First-principles data

formula  system  functional  remark  result
interstitially incorporated H close to where an amorphous HfO₂ film meets a single layer of WSe₂  depth 0.4 Å in 1L-WSe₂ (from interface 2), 1 O neighbours at q = +1, 1 Hf neighbours at q = -1  HISS  one site in one model; one charge is only metastable; its depth differs with its charge; the same calculation in HSE06 missed its lab check  trap level Et(+1/0) measured from EV of the WSe₂ monolayer 3.66 eV; trap level Et(+1/-1) measured from EV of the WSe₂ monolayer 2.24 eV
O vacancy near the interface of a-Al₂O₃ on ML WSe₂  within a-Al₂O₃, 2.5 Å beyond interface 2, first shell of 3 Al  r²SCAN+rVV10  one site in one model; a metastable level in HSE06; not converged with the cell's size; a lower structure may be missing; the same calculation in HSE06 missed its lab check  trap level Et(+2/+1) measured from EV of the WSe₂ monolayer 0.55 eV
interstitial H near the h-BN/monolayer WSe₂ interface  3.3 Å into the h-BN from interface 2, bonded to 1 N at charge +1, bonded to 2 B at charge -1  r²SCAN+rVV10  one site in one model; one charge is only metastable; includes a wider rearrangement of the stack; not converged with the cell's size; the same calculation in HSE06 missed its lab check  trap level Et(+1/0) measured from EV of the WSe₂ monolayer 1.87 eV